Simulation summary

1. adsorbate-free Mo(110), Mo atom (in F4Mo; bonded to 4 F, and to Mo of the surface) of reacted MoF6 (split into F4Mo (on Mo) and 2 × F (on Mo)), adsorbate coverage of 0.89 per nm²: r2SCAN ΔSCF on r2SCAN+rVV10 geometries (remark: its lab check passed, but had no case like this; other products may be lower; less sure for a transition metal in a compound) Mo 3d5/2 binding energy (referenced to the Fermi level, calibrated to one measured line) 228.96 eV, EB(Mo 3d5/2) − EB(substrate Mo 3d5/2) 1.06 eV, initial-state Mo 3d5/2 chemical shift referenced to the substrate signal 1.55 eV, final-state (screening) contribution to the Mo 3d5/2 binding energy shift from the substrate line -0.49 eV